## freestanding (001)-oriented nonpolar Pbcn ZrO2 thin film with a thickness of 6 cation layers, indexed on a 5.0 × 5.6 × 5.2 Å cell, with 1 H2O taken up on each face per 28 Å² cell
r2SCAN+rVV10 results
remark: not checked against measurements; the Pbcn crystal isn't quite a minimum; it may have no barrier to the lower form; only metastable
spacing between cation layers 1 and 2 (counted from the surface, mean of both faces): 2.548 Å
spacing between cation layers 2 and 3 (counted from the surface, mean of both faces): 2.686 Å
spacing between cation layers 3 and 4 (counted from the surface, mean of both faces): 2.433 Å

## Pmn21-HfO2 (polar orthorhombic) as a freestanding (100) slab 3 cation layers thick, indexed on a 3.4 × 5.1 × 3.8 Å cell, bare
r2SCAN+rVV10 results
remark: not checked against measurements; it may have no barrier to the lower form; only metastable
spacing between cation layers 1 and 2 (counted from the surface, mean of both faces): 1.585 Å